Simulation summary

We ran r2SCAN with spin–orbit coupling on electrons in CaPtTeO6 (space group P312) and found that its S (900 K, doping 1e+18 cm⁻³) is -804 uV/K, its S (900 K, doping 1e+19 cm⁻³) is -605 uV/K, its S (900 K, doping 1e+20 cm⁻³) is -407 uV/K and its S (900 K, doping 1e+21 cm⁻³) is -213 uV/K.